DFT results

compound  case  theory  remark  A_iso(²⁵Mg) [MHz]  anisotropic ²⁵Mg hyperfine coupling constant b (A∥ = a + 2b) [MHz]
MgO (magnesia)  hydrogen interstitial defect neighboring sodium replacing magnesium (Hᵢ–Na_Mg), charge -1, spin 1/2, about C3v symmetry, nucleus: Mg with 6 O at 1.98 to 2.12 Å, 3.53 Å from the atom with the most spin, mean of 3 alike  PBEsol on HSE06 geometries  this charge is never the stable one; the isotropic part lacks core polarization  -1.71  -0.19